{"formula": "Ge in place of Si at the interface of Er3Si5(11-21) on Si(001)", "case": "1.69×10¹⁴ per cm²", "xc": "HSE06", "remark": "an idealized interface; the same calculation in r2SCAN failed its lab check", "electron barrier [eV]": 0.77, "hole barrier [eV]": 0.38}
{"formula": "hexagonal Pt₂Si₃(0001)/orthorhombic ScAlN₂(010) [wurtzite (10-10)]", "xc": "r2SCAN+rVV10", "remark": "this method failed a lab check: work of separation", "work of separation [J/m²]": 2.87}